DFT results

C2H8NNaO6P2 in P-1 / r2SCAN+rVV10 shifted to the HSE06 gap / refractive index at long wavelengths 1.58 / electronic permittivity 2.51 / refractive index at 589 nm 1.60 / birefringence at long wavelengths 0.041 / birefringence at 589 nm 0.041 / Abbe number 72
Mo3SCl7 in P3m1 / r2SCAN+U+rVV10 shifted to the HSE06 gap / refractive index at long wavelengths 2.17 / electronic permittivity 4.70 / refractive index at 589 nm 2.28 / birefringence at long wavelengths 0.125 / birefringence at 589 nm 0.159 / onset of direct absorption at 1 per μm 2.94 eV
cubic ZnLiSb / r2SCAN shifted to the HSE06 gap / refractive index at long wavelengths 3.40 / electronic permittivity 11.6 / refractive index at 589 nm 4.35 / onset of direct absorption at 1 per μm 1.62 eV / calculated onset above band gap 0.21 eV / onset of direct absorption at 10 per μm 2.20 eV
TcMnBr6 in P-31m / r2SCAN+U+rVV10 shifted to the HSE06 gap / refractive index at long wavelengths 2.23 / electronic permittivity 4.95 / refractive index at 589 nm 2.53 / birefringence at long wavelengths 0.151 / birefringence at 589 nm 0.282 / onset of direct absorption at 1 per μm 2.32 eV
V4FeNiO12 in C2 / r2SCAN+U shifted to the HSE06 gap / refractive index at long wavelengths 2.21 / electronic permittivity 4.90 / refractive index at 589 nm 2.22 / birefringence at long wavelengths 0.161 / birefringence at 589 nm 0.168 / onset of direct absorption at 1 per μm 1.82 eV
GaBe2NaCl6 in C2/c / r2SCAN shifted to the HSE06 gap / refractive index at long wavelengths 1.77 / electronic permittivity 3.13 / refractive index at 589 nm 1.80 / birefringence at long wavelengths 0.041 / birefringence at 589 nm 0.044 / Abbe number 33
AgYBaTe2Se in Cmcm / r2SCAN+rVV10 shifted to the HSE06 gap / refractive index at long wavelengths 2.74 / electronic permittivity 7.52 / refractive index at 589 nm 3.10 / birefringence at long wavelengths 0.055 / birefringence at 589 nm 0.176 / onset of direct absorption at 1 per μm 2.02 eV
TbPm2K3Se6 in C2/m / r2SCAN+rVV10 shifted to the HSE06 gap / refractive index at long wavelengths 2.29 / electronic permittivity 5.25 / refractive index at 589 nm 2.45 / birefringence at long wavelengths 0.135 / birefringence at 589 nm 0.189 / Abbe number 10
Mn2I3Cl in C2/m / r2SCAN+U+rVV10 shifted to the HSE06 gap / refractive index at long wavelengths 2.07 / electronic permittivity 4.29 / refractive index at 589 nm 2.14 / birefringence at long wavelengths 0.051 / birefringence at 589 nm 0.062 / Abbe number 20
WTa3Na3N8 in R-3m / r2SCAN shifted to the HSE06 gap / refractive index at long wavelengths 2.86 / electronic permittivity 8.18 / refractive index at 589 nm 3.58 / birefringence at long wavelengths 0.778 / birefringence at 589 nm 1.484 / onset of direct absorption at 1 per μm 2.08 eV
C14H19ClO in P21/m / r2SCAN+rVV10 shifted to the HSE06 gap / refractive index at long wavelengths 1.70 / electronic permittivity 2.89 / refractive index at 589 nm 1.74 / birefringence at long wavelengths 0.283 / birefringence at 589 nm 0.328 / Abbe number 27
InSnO2F in P4mm / r2SCAN+rVV10 shifted to the HSE06 gap / refractive index at long wavelengths 2.09 / electronic permittivity 4.36 / refractive index at 589 nm 2.18 / birefringence at long wavelengths 0.026 / birefringence at 589 nm 0.001 / Abbe number 14
Cu2BiKF8 in I422 / r2SCAN shifted to the HSE06 gap / refractive index at long wavelengths 1.58 / electronic permittivity 2.50 / refractive index at 589 nm 1.60 / birefringence at long wavelengths 0.031 / birefringence at 589 nm 0.035 / Abbe number 49
PuFr2O2Cl4 in C2/m / r2SCAN+rVV10 shifted to the HSE06 gap / refractive index at long wavelengths 1.77 / electronic permittivity 3.13 / refractive index at 589 nm 1.81 / birefringence at long wavelengths 0.016 / birefringence at 589 nm 0.034 / Abbe number 20
K3H2Cl in P-3m1 / r2SCAN+rVV10 shifted to the HSE06 gap / refractive index at long wavelengths 1.57 / electronic permittivity 2.47 / refractive index at 589 nm 1.60 / birefringence at long wavelengths 0.002 / birefringence at 589 nm 0.001 / Abbe number 25
Ca6Pb2NF in Fm-3m / r2SCAN shifted to the HSE06 gap / refractive index at long wavelengths 3.74 / electronic permittivity 14.0 / refractive index at 589 nm 3.58 / onset of direct absorption at 1 per μm 0.64 eV / calculated onset above band gap 0.01 eV / onset of direct absorption at 10 per μm 1.16 eV